Simulation summary

CCSD(T)//ωB97X-D3(BJ) run on the gas-phase dissociative electron attachment e⁻ + InBr2I → InBrI + Br⁻ (remark: not checked against measurements) finished: thermochemical threshold energy at 0 K = -0.13 eV
ωB97M-V//ωB97X-D3(BJ) run on gas-phase dissociative electron attachment e⁻ + SiMe2(NEt2) → SiMe2 + NEt2⁻ (remark: not checked against measurements) finished: thermochemical threshold energy at 0 K = 2.07 eV